Calculated properties

HgGa₅ [P-6m2] by PBEsol → volume 18.9 Å3/atom
silver difluoride [P2₁/c] by r²SCAN+rVV10 → N(E) within ~0.2 eV of E_F 0.496 states/eV per atom
ordered Si₀.₅Ge₀.₅ [Cm], +1.5% uniaxial strain along [100] by LDA → volume 21.1 Å3/atom
CsAgO [I4/mmm], at 2 GPa by HSE06@PBE → calculated E_g 2.83 eV